Relaxed structures from a DFT study of interstitial Ti at the perfect 60° dislocation in Si (Fd-3m)

They can include metastable forms and reference structures, such as a clean host or a free molecule. Learned potentials proposed many of the starting structures, and made any amorphous part.

The defect in the dipole's cell (Si576Ti, charge +1, net moment 3 μB), relaxed in r2SCAN:
577
Lattice="18.2425 -18.9558 -1.0481 21.6862 18.9558 0.6063 0 0 15.3992" pbc="T T T"
Si 23.855 -0.416 -0.201
Si 25.998 0.565 -0.198
Si 17.621 -2.761 -0.063
Si 19.822 -16.202 0.008
Si 22.108 -15.405 0.021
Si 20.038 -6.737 0.049
Si 22.256 -5.96 0.049
Si 15.472 -3.598 0.005
Si 21.993 -3.604 -0.038
Si 24.183 -2.846 -0.046
Ti 26.414 -1.894 -0.043
Si 15.484 -15.432 0.065
Si 15.635 -13.081 0.134
Si 22.273 -13.037 0.07
Si 17.841 -12.254 0.087
Si 24.547 -12.276 0.111
Si 17.885 -9.895 0.105
Si 24.592 -9.882 0.108
Si 20.097 -9.097 0.081
Si 13.498 -6.831 0.144
Si 26.842 -6.662 0.118
Si 15.64 -5.95 0.085
Si 29.094 -3.311 0.142
Si 11.297 -3.179 0.141
Si 13.541 -9.148 0.174
Si 26.85 -9.086 0.166
Si 29.084 -5.763 0.197
Si 11.342 -9.876 0.342
Si 10.892 -0.93 0.33
Si 31.541 -2.618 0.361
Si 32.238 -0.315 0.447
Si 9.127 -6.141 0.481
Si 38.795 -0.425 0.511
Si 34.513 0.402 0.517
Si 6.912 -6.78 0.604
Si 9.142 -3.856 0.587
Si 34.951 2.737 0.729
Si 4.989 -2.746 0.755
Si 30.805 3.855 0.897
Si 33.029 6.775 0.879
Si 5.434 -0.411 0.968
Si 7.709 0.309 1.037
Si 1.145 0.412 0.973
Si 30.814 6.14 1.002
Si 29.075 0.937 1.148
Si 8.4 2.617 1.132
Si 28.597 9.87 1.141
Si 28.65 3.18 1.345
Si 10.842 3.286 1.341
Si 10.842 5.739 1.296
Si 26.44 6.822 1.338
Si 13.088 9.056 1.316
Si 26.398 9.141 1.308
Si 24.301 13.069 1.348
Si 17.677 5.912 1.432
Si 24.294 5.95 1.397
Si 13.094 6.63 1.36
Si 19.888 6.709 1.43
Si 19.836 9.072 1.4
Si 15.343 9.859 1.374
Si 22.046 9.881 1.376
Si 22.095 12.24 1.395
Si 15.391 12.254 1.373
Si 17.665 13.019 1.413
Si 24.456 15.42 1.417
Si 15.622 2.724 1.494
Si 22.31 2.739 1.536
Si 17.83 3.546 1.514
Si 24.448 3.597 1.496
Si 17.833 15.387 1.463
Si 20.118 16.188 1.475
Si 13.976 -0.458 1.673
Si 20.549 -0.409 1.719
Si 16.114 0.388 1.661
Si 22.74 0.394 1.723
Si 18.758 -15.4 1.945
Si 18.738 -3.573 1.882
Si 14.373 -2.808 1.925
Si 20.917 -2.756 1.89
Si 27.238 -0.236 1.861
Si 16.521 -16.237 1.969
Si 18.928 -13.04 2.002
Si 21.168 -12.242 1.996
Si 21.218 -9.874 2.006
Si 16.795 -9.099 2.036
Si 23.458 -9.089 2.024
Si 16.735 -6.746 2.011
Si 23.422 -6.709 1.992
Si 18.92 -5.933 1.968
Si 25.669 -5.916 2.031
Si 12.361 -3.907 2.046
Si 25.539 -3.545 1.991
Si 14.579 -12.259 2.067
Si 14.611 -9.923 2.095
Si 27.975 -9.929 2.111
Si 30.231 -6.627 2.139
Si 12.434 -6.189 2.122
Si 27.802 -2.6 2.081
Si 32.519 -5.882 2.245
Si 10.237 -9.16 2.305
Si 32.644 -3.496 2.285
Si 34.991 -2.761 2.348
Si 31.19 0.726 2.27
Si 10.229 -6.861 2.366
Si 35.503 -0.43 2.439
Si 8.123 -2.95 2.546
Si 37.772 0.382 2.455
Si 5.864 -5.961 2.552
Si 5.937 -3.635 2.648
Si 33.964 3.622 2.672
Si 10.846 -0.898 2.774
Si 31.76 2.95 2.765
Si 34.059 5.951 2.776
Si 2.189 -0.398 2.898
Si 4.477 0.404 2.936
Si 8.568 -0.669 2.958
Si 4.953 2.741 2.994
Si 29.718 6.834 2.977
Si 29.698 9.136 3.037
Si 7.3 3.461 3.059
Si 7.42 5.852 3.093
Si 27.552 6.056 3.244
Si 9.709 6.592 3.197
Si 11.963 9.895 3.222
Si 25.308 9.939 3.226
Si 12.15 2.622 3.321
Si 14.287 5.875 3.305
Si 16.52 6.69 3.344
Si 23.187 6.735 3.321
Si 16.482 9.07 3.308
Si 23.135 9.088 3.294
Si 18.721 9.859 3.325
Si 18.773 12.227 3.335
Si 25.344 12.264 3.259
Si 21.013 13.03 3.33
Si 25.557 2.817 3.434
Si 14.396 3.492 3.383
Si 21.175 3.553 3.444
Si 27.649 3.731 3.377
Si 21.008 5.914 3.359
Si 21.189 15.39 3.389
Si 23.433 16.22 3.371
Si 12.69 0.304 3.501
Si 18.992 2.747 3.46
Si 17.226 -0.424 3.626
Si 19.391 0.402 3.619
Si 23.921 -0.392 3.683
Si 26.071 0.514 3.736
Si 22.101 -3.561 3.82
Si 17.625 -2.768 3.798
Si 24.311 -2.737 3.846
Si 19.822 -16.198 3.859
Si 15.469 -15.431 3.902
Si 22.104 -15.397 3.87
Si 22.271 -13.032 3.92
Si 17.841 -12.253 3.935
Si 20.1 -9.089 3.929
Si 20.048 -6.724 3.897
Si 15.639 -5.958 3.941
Si 22.261 -5.928 3.899
Si 15.481 -3.604 3.851
Si 11.219 -2.998 3.855
Si 15.631 -13.076 3.972
Si 24.545 -12.273 3.959
Si 17.888 -9.892 3.954
Si 24.593 -9.882 3.958
Si 26.851 -9.093 4.02
Si 13.51 -6.872 4.049
Si 26.844 -6.673 3.981
Si 29.093 -5.786 4.04
Si 29.115 -3.337 4.022
Si 13.543 -9.182 4.054
Si 11.337 -9.902 4.198
Si 31.528 -2.637 4.197
Si 32.065 -0.298 4.213
Si 9.136 -6.095 4.319
Si 34.409 0.412 4.327
Si 6.922 -6.753 4.445
Si 9.134 -3.797 4.411
Si 38.806 -0.431 4.367
Si 5.014 -2.747 4.621
Si 34.927 2.737 4.563
Si 33.016 6.746 4.738
Si 1.134 0.417 4.817
Si 30.804 3.79 4.774
Si 5.535 -0.423 4.858
Si 30.802 6.088 4.864
Si 7.88 0.288 4.975
Si 8.434 2.623 4.993
Si 28.6 9.895 4.985
Si 26.424 6.864 5.133
Si 26.394 9.174 5.128
Si 10.858 3.294 5.199
Si 10.849 5.743 5.15
Si 24.293 5.956 5.243
Si 13.098 6.632 5.211
Si 13.09 9.057 5.167
Si 15.345 9.858 5.225
Si 22.046 9.882 5.227
Si 22.097 12.242 5.246
Si 15.393 12.251 5.224
Si 24.307 13.065 5.21
Si 15.612 2.724 5.341
Si 28.719 2.987 5.328
Si 24.441 3.604 5.34
Si 17.674 5.908 5.283
Si 19.886 6.705 5.281
Si 19.836 9.071 5.25
Si 17.666 13.014 5.263
Si 17.836 15.38 5.314
Si 24.472 15.419 5.281
Si 20.118 16.185 5.324
Si 22.3 2.755 5.384
Si 17.826 3.54 5.364
Si 13.845 -0.504 5.494
Si 16.012 0.376 5.494
Si 22.71 0.412 5.55
Si 20.548 -0.414 5.557
Si 18.754 -3.575 5.732
Si 20.934 -2.762 5.719
Si 27.247 -0.313 5.7
Si 16.507 -16.233 5.812
Si 18.751 -15.403 5.794
Si 21.165 -12.244 5.847
Si 23.414 -6.711 5.837
Si 18.927 -5.932 5.817
Si 12.287 -3.738 5.809
Si 25.536 -3.516 5.794
Si 14.373 -2.812 5.762
Si 18.924 -13.043 5.852
Si 14.594 -12.275 5.923
Si 21.215 -9.876 5.856
Si 16.8 -9.097 5.887
Si 23.454 -9.091 5.873
Si 16.744 -6.743 5.861
Si 12.386 -6.063 5.938
Si 25.648 -5.899 5.874
Si 27.778 -2.636 5.862
Si 14.628 -9.95 5.955
Si 27.978 -9.928 5.964
Si 30.234 -6.623 5.993
Si 10.239 -9.143 6.145
Si 32.521 -5.873 6.092
Si 32.648 -3.482 6.132
Si 10.22 -6.84 6.206
Si 34.992 -2.756 6.192
Si 35.464 -0.418 6.249
Si 31.373 0.659 6.228
Si 37.752 0.386 6.286
Si 5.881 -5.955 6.407
Si 8.185 -2.95 6.42
Si 29.095 0.889 6.411
Si 5.981 -3.626 6.512
Si 34.002 3.625 6.535
Si 31.815 2.941 6.637
Si 34.074 5.952 6.631
Si 2.169 -0.394 6.728
Si 4.439 0.416 6.746
Si 4.952 2.746 6.835
Si 29.708 6.854 6.816
Si 8.77 -0.726 6.915
Si 7.3 3.476 6.9
Si 7.419 5.862 6.938
Si 29.7 9.153 6.877
Si 9.71 6.596 7.048
Si 27.573 3.898 7.135
Si 27.502 6.18 7.059
Si 23.14 9.093 7.145
Si 11.965 9.898 7.074
Si 25.325 9.915 7.086
Si 25.361 12.252 7.115
Si 12.153 2.59 7.18
Si 14.393 3.481 7.237
Si 14.284 5.866 7.158
Si 21.013 5.918 7.211
Si 16.517 6.685 7.195
Si 23.194 6.742 7.17
Si 16.481 9.065 7.158
Si 18.718 9.856 7.174
Si 18.771 12.223 7.185
Si 21.008 13.027 7.18
Si 21.182 15.387 7.237
Si 23.418 16.225 7.213
Si 18.993 2.749 7.31
Si 25.559 2.803 7.257
Si 21.176 3.558 7.296
Si 17.218 -0.419 7.443
Si 12.756 0.277 7.424
Si 23.821 -0.403 7.513
Si 19.392 0.402 7.451
Si 25.955 0.453 7.518
Si 17.618 -2.762 7.634
Si 19.822 -16.202 7.708
Si 22.108 -15.404 7.721
Si 20.045 -6.726 7.748
Si 22.256 -5.929 7.746
Si 15.47 -3.599 7.704
Si 22.099 -3.564 7.661
Si 24.306 -2.741 7.677
Si 15.483 -15.432 7.765
Si 15.636 -13.081 7.833
Si 22.273 -13.037 7.77
Si 17.842 -12.252 7.787
Si 24.548 -12.275 7.81
Si 17.888 -9.893 7.805
Si 24.593 -9.881 7.807
Si 20.099 -9.089 7.78
Si 13.498 -6.833 7.843
Si 26.842 -6.656 7.82
Si 15.639 -5.951 7.784
Si 29.095 -3.306 7.837
Si 11.296 -3.179 7.841
Si 13.539 -9.15 7.873
Si 26.85 -9.082 7.866
Si 29.093 -5.762 7.887
Si 11.34 -9.879 8.041
Si 10.893 -0.93 8.029
Si 31.539 -2.63 8.051
Si 32.232 -0.322 8.147
Si 9.127 -6.141 8.181
Si 38.795 -0.425 8.211
Si 34.506 0.399 8.216
Si 6.912 -6.78 8.303
Si 9.141 -3.855 8.286
Si 34.95 2.734 8.428
Si 4.989 -2.746 8.455
Si 30.795 3.847 8.595
Si 33.025 6.772 8.578
Si 5.434 -0.412 8.667
Si 7.709 0.308 8.737
Si 1.146 0.411 8.672
Si 30.81 6.133 8.7
Si 8.401 2.616 8.832
Si 28.596 9.871 8.84
Si 29.047 0.92 8.855
Si 28.64 3.169 9.037
Si 10.843 3.283 9.041
Si 10.844 5.735 8.995
Si 26.436 6.824 9.035
Si 13.091 9.053 9.016
Si 26.397 9.142 9.007
Si 24.301 13.07 9.048
Si 17.676 5.913 9.132
Si 24.292 5.948 9.092
Si 13.095 6.628 9.06
Si 19.887 6.711 9.129
Si 19.836 9.074 9.1
Si 15.345 9.858 9.074
Si 22.045 9.883 9.075
Si 22.094 12.241 9.095
Si 15.393 12.253 9.072
Si 17.666 13.018 9.112
Si 24.456 15.421 9.117
Si 15.623 2.724 9.195
Si 22.305 2.752 9.235
Si 17.829 3.548 9.213
Si 24.45 3.598 9.168
Si 17.836 15.387 9.163
Si 20.12 16.188 9.175
Si 13.977 -0.458 9.374
Si 20.533 -0.413 9.422
Si 16.116 0.388 9.363
Si 22.707 0.41 9.421
Si 27.184 -0.285 9.459
Si 18.758 -15.4 9.645
Si 18.743 -3.572 9.572
Si 25.535 -3.506 9.628
Si 14.372 -2.808 9.623
Si 20.923 -2.761 9.556
Si 16.521 -16.237 9.668
Si 18.928 -13.04 9.701
Si 21.167 -12.241 9.695
Si 21.217 -9.874 9.704
Si 16.794 -9.1 9.735
Si 23.456 -9.087 9.721
Si 16.734 -6.747 9.71
Si 23.417 -6.707 9.681
Si 18.918 -5.931 9.664
Si 25.65 -5.891 9.718
Si 12.36 -3.907 9.745
Si 27.77 -2.603 9.687
Si 14.576 -12.261 9.766
Si 14.61 -9.925 9.794
Si 27.977 -9.932 9.807
Si 30.233 -6.629 9.832
Si 12.434 -6.189 9.821
Si 32.521 -5.884 9.944
Si 10.236 -9.161 10.004
Si 32.646 -3.497 9.978
Si 34.992 -2.761 10.047
Si 31.17 0.716 9.966
Si 10.229 -6.861 10.066
Si 35.503 -0.43 10.136
Si 8.124 -2.95 10.246
Si 37.772 0.381 10.154
Si 5.864 -5.961 10.251
Si 5.937 -3.635 10.348
Si 33.959 3.617 10.369
Si 10.846 -0.898 10.474
Si 31.755 2.94 10.459
Si 34.056 5.947 10.474
Si 2.189 -0.399 10.598
Si 4.478 0.404 10.636
Si 8.568 -0.669 10.658
Si 4.953 2.74 10.693
Si 29.717 6.833 10.674
Si 29.697 9.136 10.735
Si 7.3 3.461 10.759
Si 7.42 5.851 10.791
Si 27.55 6.056 10.94
Si 9.71 6.59 10.895
Si 11.963 9.894 10.92
Si 25.308 9.94 10.925
Si 12.15 2.622 11.022
Si 14.287 5.875 11.007
Si 16.52 6.691 11.045
Si 23.186 6.738 11.014
Si 16.482 9.071 11.01
Si 23.135 9.091 10.993
Si 18.72 9.859 11.026
Si 18.773 12.227 11.036
Si 25.344 12.266 10.959
Si 21.012 13.031 11.031
Si 25.552 2.815 11.105
Si 14.396 3.492 11.084
Si 21.174 3.561 11.141
Si 27.644 3.731 11.066
Si 21.006 5.92 11.061
Si 21.189 15.39 11.09
Si 23.432 16.22 11.072
Si 12.691 0.304 11.201
Si 18.992 2.75 11.16
Si 17.225 -0.423 11.331
Si 19.39 0.404 11.322
Si 23.913 -0.39 11.362
Si 26.067 0.508 11.367
Si 15.481 -3.603 11.548
Si 22.086 -3.564 11.495
Si 17.625 -2.767 11.487
Si 24.289 -2.739 11.498
Si 19.822 -16.198 11.559
Si 15.468 -15.431 11.6
Si 22.104 -15.398 11.57
Si 22.271 -13.033 11.618
Si 17.84 -12.254 11.634
Si 20.098 -9.09 11.627
Si 20.045 -6.726 11.593
Si 15.639 -5.957 11.639
Si 22.257 -5.93 11.59
Si 29.119 -3.336 11.624
Si 11.22 -2.998 11.555
Si 15.63 -13.077 11.671
Si 24.545 -12.273 11.657
Si 17.886 -9.894 11.653
Si 24.592 -9.882 11.653
Si 26.85 -9.092 11.71
Si 13.511 -6.872 11.748
Si 26.84 -6.672 11.657
Si 29.09 -5.786 11.731
Si 13.543 -9.182 11.752
Si 11.337 -9.902 11.896
Si 31.528 -2.636 11.89
Si 32.064 -0.296 11.904
Si 9.136 -6.095 12.018
Si 34.409 0.411 12.025
Si 6.922 -6.752 12.144
Si 9.134 -3.797 12.111
Si 38.806 -0.431 12.066
Si 5.014 -2.747 12.321
Si 34.925 2.737 12.26
Si 33.016 6.745 12.436
Si 1.134 0.417 12.517
Si 30.807 3.79 12.467
Si 5.535 -0.423 12.558
Si 30.802 6.089 12.561
Si 7.88 0.288 12.675
Si 8.433 2.623 12.693
Si 28.6 9.895 12.683
Si 10.848 5.744 12.85
Si 26.427 6.865 12.829
Si 26.394 9.176 12.827
Si 10.857 3.294 12.899
Si 24.294 5.964 12.936
Si 13.098 6.634 12.911
Si 13.089 9.06 12.868
Si 15.344 9.859 12.926
Si 22.047 9.881 12.927
Si 22.097 12.241 12.947
Si 15.392 12.252 12.926
Si 24.307 13.065 12.91
Si 15.612 2.724 13.042
Si 28.721 2.989 13.016
Si 24.435 3.611 13.007
Si 17.673 5.908 12.984
Si 19.886 6.707 12.983
Si 19.836 9.072 12.952
Si 17.665 13.015 12.964
Si 17.832 15.381 13.015
Si 24.472 15.419 12.981
Si 20.115 16.185 13.025
Si 22.299 2.754 13.08
Si 17.826 3.541 13.064
Si 13.844 -0.504 13.196
Si 16.01 0.376 13.197
Si 22.734 0.412 13.24
Si 20.561 -0.407 13.261
Si 27.276 -0.288 13.31
Si 18.742 -3.576 13.426
Si 25.492 -3.563 13.407
Si 20.919 -2.757 13.39
Si 16.506 -16.233 13.511
Si 18.75 -15.404 13.493
Si 21.164 -12.247 13.546
Si 23.411 -6.719 13.527
Si 18.928 -5.934 13.514
Si 12.289 -3.738 13.508
Si 14.376 -2.812 13.462
Si 27.81 -2.675 13.461
Si 18.923 -13.044 13.551
Si 14.595 -12.274 13.622
Si 21.212 -9.88 13.554
Si 16.8 -9.097 13.585
Si 23.452 -9.098 13.571
Si 16.743 -6.743 13.561
Si 12.387 -6.062 13.637
Si 25.652 -5.926 13.562
Si 14.628 -9.949 13.654
Si 27.976 -9.924 13.659
Si 30.228 -6.613 13.693
Si 10.242 -9.141 13.844
Si 32.516 -5.871 13.793
Si 32.637 -3.48 13.832
Si 10.221 -6.839 13.905
Si 34.986 -2.755 13.893
Si 35.463 -0.418 13.947
Si 31.386 0.664 13.923
Si 37.752 0.385 13.985
Si 5.881 -5.956 14.107
Si 8.185 -2.95 14.12
Si 29.105 0.891 14.102
Si 5.981 -3.627 14.212
Si 34.005 3.628 14.234
Si 31.817 2.948 14.334
Si 34.074 5.954 14.33
Si 2.168 -0.394 14.428
Si 4.438 0.416 14.446
Si 4.952 2.747 14.535
Si 29.713 6.857 14.514
Si 8.769 -0.726 14.615
Si 7.299 3.477 14.599
Si 7.418 5.863 14.637
Si 29.702 9.157 14.576
Si 9.709 6.599 14.745
Si 27.6 3.908 14.833
Si 27.506 6.19 14.757
Si 23.141 9.091 14.845
Si 11.962 9.904 14.774
Si 25.326 9.914 14.786
Si 25.362 12.251 14.815
Si 12.152 2.591 14.88
Si 14.393 3.482 14.937
Si 14.283 5.867 14.858
Si 21.014 5.915 14.912
Si 16.516 6.686 14.895
Si 23.195 6.738 14.869
Si 16.48 9.066 14.859
Si 18.717 9.856 14.875
Si 18.77 12.224 14.886
Si 21.008 13.027 14.88
Si 21.181 15.387 14.937
Si 23.417 16.225 14.913
Si 18.996 2.748 15.01
Si 25.552 2.882 14.95
Si 21.18 3.554 14.996
Si 17.221 -0.419 15.144
Si 12.753 0.277 15.124
Si 19.398 0.401 15.151
